First-principles data

Compound, Space group, System, observed, Theory, Remark, Result
LaCoC2, Amm2, "Ni substituting for Co, 1 in 8", -, hybrid DFT (HSE06), -, average DOS within approximately ±0.4 eV of the Fermi level 0.143 states/eV per atom
Co-Au-Al compound CoAu3Al6, "P3m1, No. 156", "Cu_Au defect (next to 7 Al), 1 out of 12", -, optB88-vdW, -, average DOS within approximately ±0.4 eV of the Fermi level 0.239 states/eV per atom
strontium palladium germanide (SrPdGe3), "I4mm, No. 107", "Au_Pd defect, 1 out of 5", -, r2SCAN+SOC, -, average DOS within approximately ±0.4 eV of the Fermi level 0.307 states/eV per atom
Ti4SnSiN2, "P-6m2, No. 187", "Cl_N defect, 1 out of 8", -, HISS, -, average DOS within approximately ±0.4 eV of the Fermi level 0.473 states/eV per atom
CaLa2CBi, "P4/mmm, No. 123", "B_C defect, 25% B doping", -, optB86b-vdW, -, average DOS within approximately ±0.4 eV of the Fermi level 0.578 states/eV per atom
Pd9AuSn2, P4/mmm, -, -, WC, -, average DOS within approximately ±0.4 eV of the Fermi level 0.799 states/eV per atom
Sc-Zn-Al compound Sc2ZnAl, "P4/mmm, No. 123", "Y_Sc defect, 12.5% Y doping", -, DFT (r2SCAN), -, average DOS within approximately ±0.4 eV of the Fermi level 0.568 states/eV per atom
Zr-Pd-Au compound Zr2PdAu3, "P4mm, No. 99", -, -, hybrid DFT (HSE06), -, average DOS within approximately ±0.4 eV of the Fermi level 0.281 states/eV per atom
Cu3Au-type MnPt3, -, "Ge_Mn defect, 1 out of 8", -, TM, -, average DOS within approximately ±0.4 eV of the Fermi level 0.759 states/eV per atom; degree of spin polarisation around EF 23.41 %; total magnetic moment per cell 31.12 μB; largest atomic spin magnetic moment 3.836 μB
Zr-Ir-Sn compound ZrIrSn, "P-62c, No. 190", "Pt_Ir defect (10-fold site), 1 out of 12", -, DFT (r2SCAN), -, average DOS within approximately ±0.4 eV of the Fermi level 0.323 states/eV per atom
strontium lanthanum iron oxide (Sr2LaFe3O9), "P-3m1, No. 164", -, "Sr2LaFe3O9 (phase not stated): ordered moment = 2.8 μB (for Fe, Fe5+ site, charge-ordered state, approximate, neutron diffraction)", BEEF-vdW, -, average DOS within approximately ±0.4 eV of the Fermi level 0.347 states/eV per atom; degree of spin polarisation around EF -44.81 %; largest atomic spin magnetic moment 2.906 μB
Ag5Au3Sn, Imm2, -, -, DFT (r2SCAN), -, average DOS within approximately ±0.4 eV of the Fermi level 0.258 states/eV per atom; alloy formation enthalpy from the I4/mmm parent compounds Ag8Sn and Au8Sn -56.86 meV/atom
Ba-Sr-Cu compound BaSr2Cu, "R3m, No. 160", -, -, hybrid DFT (HSE06), -, average DOS within approximately ±0.4 eV of the Fermi level 0.886 states/eV per atom
B11 TiAu, "P4/nmm, No. 129", -, -, WC, -, average DOS within approximately ±0.4 eV of the Fermi level 0.602 states/eV per atom
La-Ir-Au-Ga compound La2IrAu3Ga4, "P-4m2, No. 115", "neutral v_Au defect (5-fold site), 30-atom supercell", -, DFT (r2SCAN), -, average DOS within approximately ±0.4 eV of the Fermi level 0.566 states/eV per atom
Ni-Cu-Al compound Ni2CuAl2, "R3m, No. 160", -, -, BEEF-vdW, -, average DOS within approximately ±0.4 eV of the Fermi level 0.543 states/eV per atom
hafnium iridium boride (HfIr3B4), "P6_3/m, No. 176", "neutral Hf_Ir defect, 32-atom supercell", -, rev-vdW-DF2, -, average DOS within approximately ±0.4 eV of the Fermi level 0.270 states/eV per atom
T′-La2CuO4, I4/mmm, -, -, WC, "doubtful: the average over energy may be far from the value at the Fermi level itself, and can even change the other way", average DOS within approximately ±0.4 eV of the Fermi level 0.263 states/eV per atom
TaWS3Se, "P1, No. 1", "Nb_Ta defect (next to 6 S), 1 out of 4", -, DFT (LDA), -, average DOS within approximately ±0.4 eV of the Fermi level 0.480 states/eV per atom
Ba2Mg4Sn3Sb, P-4m2, "Si substituting for Sb, 1 in 4", -, DFT (PBEsol), doubtful, average DOS within approximately ±0.4 eV of the Fermi level 0.254 states/eV per atom
Ag-Cu compound Ag2Cu3, "Fmmm, No. 69", -, -, DFT (r2SCAN), -, average DOS within approximately ±0.4 eV of the Fermi level 0.263 states/eV per atom
V5B2P, "I4/mcm, No. 140", "neutral Va_P defect, 32-atom supercell", -, DFT (PBEsol), -, average DOS within approximately ±0.4 eV of the Fermi level 0.556 states/eV per atom
Ni-Ga-Al compound Ni3Ga2Al, "P-3m1, No. 164", -, -, DFT (PBEsol), -, average DOS within approximately ±0.4 eV of the Fermi level 0.450 states/eV per atom
YZrHCl, "R3m, No. 160", -, -, DFT (LDA), -, average DOS within approximately ±0.4 eV of the Fermi level 0.905 states/eV per atom